Computed values

When a neutral H interstitial in Cs5HF4 in I4/m (30-atom cell, chemical potentials of the pure elements) is calculated with DFT-LDA (remark: doubtful: it includes the strain energy of another functional's geometry), the formation energy is 0.97 eV.
We ran r2SCAN+SOC on neutral interstitial H in Mg3Sc4Ru in P4/mmm (32-atom cell, chemical potentials of the pure elements) (remark: doubtful: it includes the strain energy of another functional's geometry) and found that its formation energy is -0.54 eV.
When a neutral Pd vacancy in SrPd4Ag in F-43m (24-atom cell, from the pure elements) is calculated with SCAN (remark: doubtful: it includes the strain energy of another functional's geometry), the formation energy is 1.50 eV.
When a neutral W vacancy in WMoIrRh in Pmmm (32-atom cell, from the pure elements) is calculated with DFT-LDA (remark: doubtful: it includes the strain energy of another functional's geometry), the formation energy is 3.77 eV.
When a neutral vacancy on the Co sublattice (14-fold site) in FeCo4Ga3 in P4/mmm (32-atom cell, chemical potentials of the pure elements) is calculated with DFT (PBEsol), the formation energy is 0.96 eV.
When a neutral vacancy on the N sublattice (site 4 of 4) in Ga5N4As in R3m (30-atom cell, chemical potentials of the pure elements) is calculated with hybrid DFT (HSE06) (remark: doubtful: it includes the strain energy of another functional's geometry), the formation energy is 1.70 eV.
We ran LAK on a neutral Al interstitial in HfZr3Al2C2 in P3m1 (32-atom cell, from the pure elements) (remark: doubtful: it includes the strain energy of another functional's geometry) and found that its formation energy is -0.88 eV.
When a neutral vacancy on the Co sublattice (14-fold site) in Fe5Co6Si in Immm (24-atom cell, chemical potentials of the pure elements) is calculated with DFT (r2SCAN), the formation energy is 1.74 eV.